Computed values

adsorbate-free W (110) facet, surface W atom (bonded to 10 W, and to C of the adsorbate; level with the adsorbate-free surface's top heavy atom) beside the adsorbed product of the step Et* → CH2=CH2* + H* (earlier: Et is adsorbed alone), adsorbed at a surface density of 0.88 × 10¹⁴ per cm² by r2SCAN on r2SCAN+rVV10 geometries (remark: the product may have lower forms) -> Bader atomic charge q(W) in the electronic ground state 0.15 e, W Bader charge (core-hole state, incl. hole charge) -0.43 e
rs-ZnO with 16.7 cation% Li and 16.7 cation% Ga, zero stress, one Zn₃₂Li₈Ga₈O₄₈ special quasirandom structure (SQS) by r2SCAN+rVV10 -> average QTAIM atomic charge of Zn 1.33 e, average QTAIM atomic charge of Ga 1.97 e, average QTAIM atomic charge of Li 0.90 e, average QTAIM atomic charge of O -1.37 e
bond-breaking step CH₃OH* → CH₂OH* + H* on oxygen-precovered molybdenum (110), 8.0 O nm⁻², slab area 1.12 × 10⁻¹⁴ cm² per cell by harmonic transition-state theory on optB88-vdW//rev-vdW-DF2 (remark: the same calculation in rev-vdW-DF2 missed its lab check on clean surfaces' barriers) -> log₁₀ of the forward rate constant kf (s⁻¹) at 200 °C 0.3, log₁₀ of the forward rate constant kf (s⁻¹) at 300 °C 2.4, log₁₀ of the forward rate constant kf (s⁻¹) at 400 °C 3.8, base-10 logarithm of the per-site reverse rate constant in s⁻¹ at 300 °C and unit coverages 3.1
c-boron nitride, complex of sulfur at the nitrogen position and carbon at the boron position (SN–CB), charge-state-specific ground-state geometry by DD-r2SCAN (remark: not checked against measurements) -> defect relaxation volume in charge state +1 at EF = E_VBM 9.4 Å^3, relaxation volume of the defect with charge +1, electron chemical potential at the CBM 10.0 Å^3, dE_f/dε_∥ ((001) biaxial strain, tension positive, charge state +1, EF = E_VBM) -379 meV/%, strain sensitivity of the defect formation energy under [110] uniaxial tensile stress, signed minimum over orientations (q = +1, Fermi level at VBM) -234 meV/%, upper limit over orientations of the formation energy vs. tensile strain slope, uniaxial stress along [110], charge +1, Fermi energy at the valence band edge -148 meV/%
GaAs(110) with one OH on each top Ga and one H on each top As, with adsorbed CH₄, undissociated, 0.74 molecules/nm² by ωB97M-V//r2SCAN+rVV10 (remark: not checked against measurements; the surface is metastable, as it has a lower form) -> adsorbate binding energy Eb (more negative = stronger binding) -0.16 eV
amorphous Al₂O₃ surface at a coverage of 7.2 F atoms per nm², surface Al atom (bonded to 4 O and F, and to O of the adsorbate; 1.9 Å below the adsorbate-free surface's top heavy atom) beside intact adsorbed CO2, adsorbed at a surface density of 0.90 × 10¹⁴ per cm² by HSE06 ΔSCF on r2SCAN+rVV10 geometries (remark: its lab check passed, but had no case like this; one small patch, and a learned potential made the glass; the surface is metastable, as it has a lower form) -> Al 2p3/2 relative binding energy (substrate line set to zero) 0.94 eV
monoclinic zirconium(IV) oxide [P2₁/c, No. 14], complex of silicon at the zirconium position and carbon at the oxygen position (SiZr–CO), charge-state-specific ground-state geometry by DFT-HSE06 (remark: not checked against measurements) -> formation enthalpy change ΔHf of the defect (q = +2, EF = E_VBM) at -1.5% hydrostatic volumetric strain -43 meV, formation enthalpy change ΔHf of the defect (q = +2, EF = E_VBM) at +1.5% hydrostatic volumetric strain 16 meV, change in defect formation energy at -2% biaxial strain in the (001) plane for charge state +2, with the Fermi level at the VBM -75 meV, change in defect formation energy at +2% biaxial strain in the (001) plane for charge state +2, with the Fermi level at the VBM -142 meV, strain-induced shift in formation energy for charge state q = +2 with EF at the valence band maximum, uniaxial stress along [100], ε = -1% 51 meV, strain-induced shift in formation energy for charge state q = +2 with EF at the valence band maximum, uniaxial stress along [100], ε = +1% -54 meV
Σ3 (112)[11̄0] symmetric tilt grain boundary in CsCl-type IrAl with interstitial N, solute coverage of one atom per 0.88 nm² by DFT-PBEsol (remark: not checked against measurements) -> E_seg at the most stable site, relative to a bulk IrAl interstitial site (negative = bound) -1.73 eV
the gas-phase dissociative ionization e⁻ + YCl2(OtBu) → YCl2⁺ + OtBu + 2 e⁻ by CCSD(T)//ωB97X-D3(BJ) (remark: not checked against measurements) -> thermochemical threshold at 0 K 11.95 eV
trimolybdenum silicide [Pm3̄n, No. 223], yttrium diffusion by exchange with a vacancy, Mo sublattice, paired with V_Mo, rich limits at the elemental references or the onset of spontaneous vacancy formation, other compounds not considered by RPBE on r2SCAN geometries (remark: the same calculation in r2SCAN missed its lab check; diffusion in real samples may be far faster) -> diffusion activation energy at the equilibrium vacancy concentration under Mo-rich conditions 4.50 eV, diffusion activation energy at the equilibrium vacancy concentration under Si-rich conditions 4.09 eV
a-InGaZnO₄ (6.9 OH/nm²), reaction O-H* + InMe2(dmp) → O-InMe(dmp)* + CH4 (first ligand exchange; dmp = 3-dimethylaminopropyl), simulation box cross-sectional area: 1.16 nm2 by rev-vdW-DF2//r2SCAN+rVV10 (remark: r2SCAN+rVV10 missed its lab check on barriers; one patch of a glass that a learned potential made) -> barrier height ΔE‡ referenced to the adsorbed reactant state 0.60 eV, TS energy relative to isolated reactants -0.41 eV, reverse activation barrier Ea,r with respect to the adsorbed products 1.76 eV, overall barrier for reaction and desorption, taken as the largest uphill energy difference from any earlier to any later state 0.60 eV
In-Ga-O in the amorphous phase (In:Ga at. ratio 1:5), O atom (bonded to 3 Ga; 3.07 Å from the defect) at an O vacancy (charge +2; the missing O was bonded to 3 Ga; nearest metals Ga at 1.9 Å, Ga at 1.9 Å, Ga at 2.0 Å, Ga at 3.5 Å and Ga at 3.6 Å) by LAK on r2SCAN geometries (remark: such values missed their lab check; a learned potential made the glass) -> ¹⁷O quadrupolar coupling constant C_Q 5.80 MHz
cubic rocksalt (B1) GaN with 25% chromium substitution on the cation sublattice, zero stress, one Ga₃₆Cr₁₂N₄₈ special quasirandom structure (SQS) by DFT-r2SCAN (remark: the same calculation in r2SCAN+rVV10 missed its lab check; a structure has almost no gap, so the k-mesh may be too coarse; an electronic state is unsure) -> relative energy (wurtzite phase = 0) 409.7 meV per formula unit
carbon [Fd3̄m, No. 227], complex of a tin substitutional and an aluminum substitutional (SnC–AlC), charge 0, spin 1/2, about Cs symmetry, nucleus: C with 3 C at 1.47 to 1.53 Å and 1 Al at 1.81 Å, 2.21 Å from the atom with the most spin by DD-PBE0 on HSE06 geometries -> isotropic HFCC for ¹³C 113 MHz, dipolar ¹³C hyperfine coupling constant T (A∥ = a_iso + 2T) 41.9 MHz, Voronoi spin population of the atom 0.328 electrons
rutile tin(IV) oxide [P4₂/mnm, No. 136], complex of an oxygen vacancy defect and gallium at the tin position (VO–GaSn), charge +2, spin 1/2, about Cs symmetry, nucleus: Sn with 6 O at 2.02 to 2.21 Å, 2.21 Å from the atom with the most spin by DFT-HSE06 -> Voronoi spin population of the atom -0.006 electrons, integrated s spin density inside the atomic PAW sphere -0.003 electrons, spin-up minus spin-down p occupation in the atom's PAW sphere -0.006 electrons, Nd↑ − Nd↓ in the atom's PAW sphere -0.002 electrons, f-electron spin density integrated over the atomic PAW sphere 0.001 electrons
(100) germanium substrate, originally bare with buckled dimers in a p(2×2) pattern, that has taken up 4.7 × 10¹⁴ F atoms cm⁻², recoil ejection of F from the surface, single recoil event of 5.18 eV, outermost F knocked outward at 0° to the surface normal, 1 F-Ge bond to the substrate, 1.28 nm² supercell at 0 K by r2SCAN molecular dynamics -> sphere-integrated magnetic moment on the F after 7.81 fs 0.00 μB, sphere-integrated magnetic moment on the F after 17.49 fs 0.00 μB, sphere-integrated magnetic moment on the F after 30.19 fs 0.46 μB, sphere-integrated magnetic moment on the F after 43.3 fs 0.55 μB, sphere-integrated magnetic moment on the F after 61.89 fs 0.59 μB